Computed values

With r2SCAN+rVV10, we obtain for a free-standing (001) slab of polar orthorhombic (Pca21) HfO2 with 6 cation layers (substitutional N (positive side) and F (negative side) on O sites, 1 of each per 26 Å², polar c-axis) (remark: not checked against measurements) an average bond length d_avg in cation layer 1 counted from the face on the positive side of the polarization of 2.043 Å, an average bond length d_avg in cation layer 2 counted from the face on the positive side of the polarization of 2.128 Å, an average bond length d_avg in cation layer 3 counted from the face on the positive side of the polarization of 2.132 Å, an average bond length d_avg in cation layer 4 counted from the face on the positive side of the polarization of 2.132 Å, an average bond length d_avg in cation layer 5 counted from the face on the positive side of the polarization of 2.133 Å and an average bond length d_avg in cation layer 6 counted from the face on the positive side of the polarization of 2.086 Å.
With r2SCAN+rVV10, we obtain for a free-standing ZrO2 slab (parent phase: monoclinic P21/c, orientation: (001), cation layers: 6) (HCl adsorbed on both faces, 2 per 27 Å² on each) (remark: not checked against measurements) a ⟨d_bond⟩ in cation layer 1 from the surface (both faces averaged) of 2.198 Å, a ⟨d_bond⟩ in cation layer 2 from the surface (both faces averaged) of 2.139 Å and a ⟨d_bond⟩ in cation layer 3 from the surface (both faces averaged) of 2.141 Å.